DFT results

DD-PBE0 on HSE06 geometries gives the Ag–vacancy complex (Ag_Zn–V_O) in zinc monoxide (charge 0, spin 1/2, about Cs symmetry) (remark: this charge is never the stable one) an integrated spin density summed over all Ag sites of 0.19 electrons, an integrated spin density summed over all O sites of 0.38 electrons and an integrated spin density summed over all Zn sites of 0.43 electrons.